When B3 beryllium sulfide (under biaxial strain of +0.75% in the (110) plane) is calculated with HSE06 hybrid DFT, the theoretical E_g^dir is 6.765 eV.